DFT results

monoclinic Au$_4$N$_3$H$_3$ (C2), keeping the Au$_4$N$_3$F$_3$ lattice by PBE → mean nearest-neighbor separation 1.836 Å, mean first-shell distance ⟨R⟩ for the H site 1.970 Å
cubic PdBe (Pm$\bar{3}$m), keeping the BeCo lattice by PBEsol → mean nearest-neighbor separation 2.231 Å, mean Pd-site bond distance (CN = 8) 2.231 Å
orthorhombic Ni$_3$Co$_3$Fe$_2$ (Pmmm), +4.5% (001) biaxial strain, out-of-plane dimension fixed by PBE → mean nearest-neighbor separation 2.553 Å, shortest Ni–neighbor distance in the first coordination shell 2.545 Å, longest Ni–neighbour distance in the first coordination sphere 2.609 Å
orthorhombic ordered Hf$_{0.25}$Zr$_{0.5}$Ti$_{0.25}$O$_2$ (C222), -3% (001) biaxial strain, out-of-plane dimension fixed by PBEsol → mean nearest-neighbor separation 1.966 Å, shortest Ti–neighbor distance in the first coordination shell 1.919 Å, longest Ti–neighbour distance in the first coordination sphere 1.976 Å
orthorhombic ordered PtGe$_{0.5}$Si$_{0.5}$ (Pmc2$_1$), +2% (001) biaxial strain, out-of-plane dimension fixed by PBEsol → mean nearest-neighbor separation 2.449 Å, shortest Ge–neighbor distance in the first coordination shell 2.510 Å, longest Ge–neighbour distance in the first coordination sphere 3.008 Å
Co2Cu2Al (Imm2), -1.5% uniaxial strain along [100], other dimensions held by PBEsol → mean nearest-neighbor separation 2.448 Å, shortest Co–neighbor distance in the first coordination shell 2.409 Å, longest Co–neighbour distance in the first coordination sphere 2.720 Å
SnSe$_2$, 2D sheet, strained +2.4% along both in-plane axes by PBE → mean nearest-neighbor separation 2.772 Å, thickness between the outermost atoms 3.132 Å, shortest Sn–neighbor distance in the first coordination shell 2.772 Å, longest Sn–neighbour distance in the first coordination sphere 2.772 Å
BiBr$_3$, 2D sheet by PBE → mean nearest-neighbor separation 2.906 Å, thickness between the outermost atoms 3.364 Å, lattice parameter along the a axis 7.387 Å, mean Br-site bond distance (CN = 2) 2.906 Å